{"compound": "e + CHF=CH → F + C2H2+ + 2e (dissociative ionization, gas phase)", "system": "parent molecule: 2-fluorovinyl radical", "method": "B2GP-PLYP-D3(BJ)//ωB97X-D3(BJ)", "remark": "not checked against measurements", "thermochemical threshold energy at 0 K [eV]": 13.11}
{"compound": "amorphous Ga-Zn-O with Ga:Zn = 1:5", "system": "O atom (bonded to 4 Zn; to 3 Zn without the defect; 3.90 Å from the defect) at an O vacancy (charge +2; the missing O was bonded to 1 Ga and 3 Zn; nearest metals Zn at 2.3 Å, Zn at 2.4 Å, Ga at 2.7 Å, Zn at 2.7 Å and Zn at 3.2 Å)", "method": "r²SCAN", "remark": "such values missed their lab check; a learned potential made the glass", "quadrupole coupling C_Q of ¹⁷O [MHz]": -2.65, "field-gradient asymmetry η": 0.65}
{"compound": "beta-Ga2O3", "space_group": "C2/m", "system": "C interstitial, total spin moment of 0 μB in the +2 charge state and 1 μB in the +1 charge state", "method": "HISS", "remark": "one charge is never the lowest (negative U); this method missed its lab check", "transition level above valence band (+2/+1) [eV]": 4.40, "transition level below conduction band (+2/+1) [eV]": 0.99}
{"compound": "V_O with added S near the a-Al2O3/a-InGaZnO4 interface", "system": "depth in a-Al2O3 = 0.6 Å, relative to interface 1", "method": "HISS", "remark": "one site in one model; a lower structure may be missing; includes a wider rearrangement of the stack; its depth differs with its charge; not checked against measurements", "passivation reaction energy (negative if exothermic) exchanging atoms with orthorhombic S8 (Fermi level at mid-gap of amorphous InGaZnO4) [eV]": 1.04, "passivation reaction energy (negative if exothermic) from H2S, releasing H2 (Fermi level at mid-gap of amorphous InGaZnO4) [eV]": 1.53}
{"compound": "a free-standing (101) film of 7 cation layers cut from non-polar orthorhombic (Pbcn) ZrO2", "system": "indexed on a 5.0 × 5.6 × 5.2 Å cell, bare", "method": "r2SCAN+rVV10", "remark": "not checked against measurements; the Pbcn crystal isn't quite a minimum", "spacing between cation layers 1 and 2 (counted from the face with the higher vacuum level) [Å]": 1.295, "spacing between cation layers 2 and 3 (counted from the face with the higher vacuum level) [Å]": 2.079, "spacing between cation layers 3 and 4 (counted from the face with the higher vacuum level) [Å]": 1.712, "spacing between cation layers 4 and 5 (counted from the face with the higher vacuum level) [Å]": 1.782, "spacing between cation layers 5 and 6 (counted from the face with the higher vacuum level) [Å]": 2.090, "spacing between cation layers 6 and 7 (counted from the face with the higher vacuum level) [Å]": 1.253}
{"compound": "C2H6 adsorbed on Mo(110)", "method": "optB88-vdW//rev-vdW-DF2", "remark": "the same calculation in rev-vdW-DF2 missed its lab check on binding energies", "harmonic free energy of adsorption at 10 Pa (200 °C) [eV]": 0.66, "harmonic free energy of adsorption at 10 Pa (300 °C) [eV]": 0.85, "harmonic free energy of adsorption at 10 Pa (400 °C) [eV]": 1.03}
{"compound": "initially bare β-Si3N4(10-10), after adsorbing 4.5 Cl per nm²", "system": "reaction 1/2 Cl2(g) → Cl(surface), 1.32 nm² cell", "method": "HSE06//r2SCAN+rVV10", "remark": "not checked against measurements; a rebuilt layer, which a real surface needn't reach", "mean reaction energy (from zero up to this coverage) [eV]": -2.51, "mean reaction energy (from 3.0 per nm² up to this coverage) [eV]": -1.39}
{"compound": "HfZrO4", "space_group": "Pc", "system": "C on O's site next to Si on Hf's site, polar orthorhombic phase, Hf and Zr in alternate (001) planes, charge +4, at a 4-fold site of O, C1 symmetry, atom: the defect's C, with 2 O and 1 Si as neighbours", "method": "r²SCAN", "single-atom (Einstein) wavenumber (stiffest axis, with all other atoms held) [cm-1]": 1201, "single-atom (Einstein) wavenumber (middle axis, with all other atoms held) [cm-1]": 1160, "single-atom (Einstein) wavenumber (softest axis, with all other atoms held) [cm-1]": 598}
{"compound": "rutile TiO2", "space_group": "P42/mnm", "system": "Ge on Ti's site, with the pure elements as reservoirs", "method": "rev-vdW-DF2 with HSE06 band edges", "remark": "not checked against measurements", "formation energy with Fermi level in mid gap [eV]": 4.55, "most stable charge with Fermi level in mid gap [e]": 0.00}
{"compound": "SiH4 adsorbate on a clean TaC(100) substrate", "system": "molecular adsorbate, areal density 0.78 nm⁻²", "method": "r2SCAN+rVV10", "deformation energy of the surface [eV]": 0.49, "deformation energy of the adsorbate [eV]": 2.94, "interaction energy of the deformed adsorbate and surface [eV]": -4.60, "nonlocal dispersion term of the adsorption energy [eV]": -0.28, "zero-point energy change on adsorption [eV]": 0.04, "highest harmonic wavenumber of the adsorbate [cm-1]": 2165}
{"compound": "ZnO(11-20) with an amorphous Al2O3 overlayer", "system": "O atom (bonded to 2 Al at 1.77 to 1.85 Å and 1 Zn at 2.09 Å; 0.8 Å into the amorphous Al2O3 from the interface) in a stack", "method": "r2SCAN ΔSCF on HSE06 geometries", "remark": "atoms' shifts narrowly missed their lab check; one small model of the interface; includes this model's interface dipole", "core-level O 1s binding-energy shift (relative to the mean line inside the ZnO) [eV]": 0.31}
{"compound": "protolytic cleavage of a ligand from TiBr4 by (CH3)3CNH2 yielding Ti((CH3)3CNH)Br3 and HBr in the gas phase", "method": "ωB97M-V//ωB97X-D3(BJ)", "Eckart tunneling factor at the highest transition state (100 °C)": 1.6, "Eckart tunneling factor at the highest transition state (200 °C)": 1.3, "Eckart tunneling factor at the highest transition state (300 °C)": 1.2, "Eckart tunneling factor at the highest transition state (400 °C)": 1.2}
{"compound": "Si(100)-(2×1), with one Cl on each dimer atom", "system": "surface Cl atom (bonded to Hf of the adsorbate; 0.9 Å below the adsorbate-free surface's top heavy atom) beside reacted Hf(OMe)4 (turned into C4H12Cl2HfO4 (with Cl2 from the slab, on Si)), coverage 0.85 per nm²", "method": "HSE06 ΔSCF on r2SCAN+rVV10 geometries", "remark": "its lab check passed, but had no case like this; other products may be lower", "core-level Cl 2p3/2 binding energy (from the vacuum level of the adsorbate-free surface, calibrated to one measured line) [eV]": 203.52}
{"compound": "reactant complex (RC) for the insertion reaction CuCl + SiH2 → Cu(SiH2Cl) in the gas phase", "system": "in the singlet electronic state", "method": "ωB97M-V//ωB97X-D3(BJ)", "remark": "not checked against measurements", "enthalpy at 298 K relative to the separated reactants [kJ/mol]": -179.5}
{"compound": "T-phase (P42/nmc) HfO2 (001) film with 6 layers of metal ions and vacuum on both sides", "system": "orientation given for a 3.6 × 3.6 × 5.2 Å bulk cell, excess oxygen bound as peroxide, 2 O per 25 Å² cell on each surface", "method": "r2SCAN+rVV10", "remark": "not checked against measurements; it may have no barrier to the lower form; only metastable", "polar displacement of the cations relative to the anions in the film's middle (in-plane magnitude) [Å]": 0.036, "polar displacement of the cations relative to the anions in the film's middle (out-of-plane magnitude) [Å]": 0.000}
{"compound": "gas-phase reaction Si(tBu)(OMe)3 → Si(OMe)3 + tBu", "method": "PBE0-D3(BJ)", "bond dissociation enthalpy at 298 K [kJ/mol]": 339.7, "reaction entropy at 298 K and 1 bar [J/(mol K)]": 205}
{"compound": "gaseous InCpCl2", "system": "name: dichloro(cyclopentadienyl)indium", "method": "ωB97M-V without VV10//ωB97X-D3(BJ)", "dipole moment [D]": 2.98}
{"compound": "SiOCH, modeled as methylated amorphous SiO2 with 2.8 Si-CH3 and 1.4 OH per nm²", "system": "phenylphosphonic acid adsorbed, A = 1.45 nm², P = 10 Pa", "method": "transition-state theory on HSE06-D3(BJ)//r2SCAN+rVV10", "remark": "not checked against measurements; one patch of a glass that a learned potential made; the slab may have a lower form", "log10 of the equilibrium fractional coverage by the intact molecule, ignoring reactions (250 °C)": -1.0}
{"compound": "Σ59 (7-13)[11-2] symmetric tilt grain boundary in rock-salt ZrN", "method": "PBEsol + Landauer transport", "remark": "the same calculation in r2SCAN missed its lab check on pure metals' clean boundaries", "specific resistance [fΩ m²]": 1.48, "mean electron reflection probability [%]": 62.1, "Landauer conductance per area [×10¹⁵ S/m²]": 0.4181}
{"compound": "Si(100)-(2×1), with one OH and one H on each dimer, and every OH on the same side of the row versus amorphous SiO2 with 4.1 OH per nm²", "system": "initial uptake of HfCl4 with no inhibitor, precursor gas at 10 Pa", "method": "transition-state theory on ωB97M-V//r2SCAN+rVV10 (no better than guessing on published processes)", "remark": "r2SCAN+rVV10 missed its lab check on sticking probabilities; first steps on ideal surfaces, not a film's selectivity; one patch of a glass that a learned potential made; the slab has a lower form; this approach missed its lab check on selectivity", "log10 of the uptake rate on hydroxylated Si over that on SiO2 (150 °C)": 0.0, "log10 of the uptake rate on hydroxylated Si over that on SiO2 (250 °C)": 0.0, "log10 of the uptake rate on hydroxylated Si over that on SiO2 (350 °C)": -0.2}
{"compound": "Co-substituted m-phase HfO2 (P21/c) with a Co cation fraction of 6.25% and a compensating O-vacancy fraction of 3.12%", "system": "unstressed, disorder represented by a single Hf30Co2O62 quasirandom cell", "method": "r2SCAN+rVV10", "mean Born effective charge of Co [e]": 2.22, "mean Born effective charge of Hf [e]": 5.10, "mean Born effective charge of O [e]": -2.54}
{"compound": "borophosphosilicate glass with three B and two P to 14 Si (modelled as Si28B6P4O75)", "system": "one HCl molecule, at one cell's bottleneck, in a ring of 5 Si, 1 B, 1 P and 7 O atoms, centred 2.17 Å from the nearest atom of the undisturbed glass, closest contact H to O 1.82 Å, at the transition state", "method": "r2SCAN+rVV10", "remark": "the glass is a bond-switching model; for the intact gas, which may also react with the glass", "harmonic wavenumber of the guest with the glass held still (highest mode) [cm-1]": 2280, "harmonic wavenumber of the guest with the glass held still (2nd highest mode) [cm-1]": 750, "harmonic wavenumber of the guest with the glass held still (3rd highest mode) [cm-1]": 690, "harmonic wavenumber of the guest with the glass held still (4th highest mode) [cm-1]": 260, "harmonic wavenumber of the guest with the glass held still (5th highest mode) [cm-1]": 210}
{"compound": "amorphous InGaZnO4 surface with an OH density of 6.9 nm⁻²", "system": "reaction O-GaMe2* + H2O → O-GaMe(OH)* + CH4 (co-reactant's ligand exchange; following O-H* + GaMe3 → O-GaMe2* + CH4; the grafted Ga is bonded to two O of the surface), 1.16 nm² surface cell", "method": "rev-vdW-DF2//r2SCAN+rVV10", "remark": "not checked against measurements; one patch of a glass that a learned potential made", "adsorption energy before reaction (negative if bound) [eV]": -0.85, "reaction energy (from the separated reactants to the separated products, at the best site found) [eV]": -1.22}
{"compound": "dissociation of gaseous TiCl(NH3) into TiCl and NH3", "method": "CCSD(T)//ωB97X-D3(BJ)", "remark": "not checked against measurements; a ground state's spin is unsure", "bond dissociation energy at 0 K [eV]": 1.08}
{"compound": "Rh", "space_group": "Fm-3m", "system": "vacancy-assisted Al migration, Rh-site substitutional–vacancy pair, vacancy also on the Rh site", "method": "RPBE on r2SCAN geometries", "remark": "the same calculation in r2SCAN missed its lab check on differences between solutes", "activation energy of diffusion with equilibrium vacancies [eV]": 3.22, "activation energy of diffusion at a fixed vacancy concentration [eV]": 1.46}
{"compound": "aqueous reaction with reactants H2O and GeH2(GeH3)2 and products H2 and GeH(OH)(GeH3)2", "system": "in pure water, 1 M undissociated molecules, continuum solvation only", "method": "r2SCAN-D4/SMD//B3LYP-D4", "remark": "checked against only a few measurements", "Gibbs energy of reaction at 25 °C [kJ/mol]": 1.1}
{"compound": "reaction ZrCl(OH)⁺(g) → ZrCl⁺(g) + OH(g)", "method": "ωB97M-V//ωB97X-D3(BJ)", "remark": "not checked against measurements", "dissociation energy at 0 K [eV]": 5.55}
{"compound": "Ru", "space_group": "P63/mmc", "system": "free-standing 1.71 nm thick (0001) film, 8 atomic layers, with 7.9 N atoms/nm² adsorbed in an ordered layer on the top face", "method": "r²SCAN", "remark": "not checked against measurements", "adsorption energy per N atom (against ½ N2, negative if bound, without zero-point energy) [eV]": -0.67}
{"compound": "H3O⁺-assisted cleavage of the Si–O bond by HF in water for the SiF3-OSi(OH)F2 cluster model of SiO2", "system": "associative mechanism, not the lowest pathway located, 3 additional explicit waters, preformed etchant complex at 1 mol/L", "method": "PBE0-D3(BJ)/SMD//B3LYP-D4", "remark": "this method missed its lab check", "Gibbs energy barrier at 25 °C (largest rise from the reactants or any minimum reached first) [kJ/mol]": 43.0}
{"compound": "GaAs", "system": "Ge-on-Ga substitution, q = +1, defect density 1×10²⁰ cm⁻³, without phonon-carrier scattering", "method": "PBEsol (partly with r2SCAN force constants) + T-matrix and Boltzmann transport", "remark": "the same calculation in r2SCAN missed its lab check on dopants that give free carriers; the defect's scattering is probably a little low", "reduction of the lattice thermal conductivity at 300 K [%]": 4.9, "added thermal resistivity at 300 K [m K/kW]": 1.4}
{"compound": "aqueous [Cu(HO2)2(H2O)3]", "system": "square pyramidal, doublet, ligand bound by 2 O, protonated at O ×2; ligand, in any protonation state: peroxide", "method": "B3LYP-D4/C-PCM with no outer waters", "bond length from Cu to the ligand's O [Å]": 1.949, "shortest bond length from Cu to water [Å]": 2.060, "longest bond length from Cu to water [Å]": 2.385}
{"compound": "SiC", "space_group": "P63mc", "system": "slip by 1/3[1-100] on (0001), 6H polytype, in the glide set, under 2% tensile biaxial strain in the plane", "method": "LDA on r2SCAN geometries", "remark": "not checked against measurements", "unstable stacking fault energy (relaxed only along the normal) [mJ/m²]": 2752, "fault energy after the whole slip (relaxed only along the normal) [mJ/m²]": 2.7}